First-principles data

- MgPb (Pmma), +1% uniaxial strain along [010]: DFT (PBEsol) largest Mg–ligand distance in the first coordination shell 3.830 Å
- C, sheet, -3% uniaxial strain along a shortest lattice vector: PET-MAD-S 1.6 (machine-learned potential) (remark: without LO-TO splitting) maximum zone-center phonon frequency (no LO-TO splitting) 1413 cm⁻¹